DFT results

r2SCAN+rVV10 predicts that a free-standing (100) film of 8 cation layers cut from rock salt (Fm-3m) MgO (2×2 cell, with 2 HF taken up on each face per 35 Å² cell) (remark: not checked against measurements) has a σ_surf along the 5.92 Å cell vector (tension-positive convention) of 2.54 N/m, a surface stress τ transverse to the 5.92 Å unit-cell edge (τ > 0 tensile) of 2.07 N/m and an abs. shear surface stress (along the 5.92 Å cell axis) of 0.00 N/m.